ZnSnP₂(100)/ZnSe(100), fit 2 / HSE06 (remark: not checked against measurements) / VBO (ZnSnP₂ relative to ZnSe): 0.24 eV / CBO (ZnSnP₂ relative to ZnSe): -0.39 eV
GaP(110) contacted by LuB₂ / r²SCAN / interfacial energy: 1.09 J m-2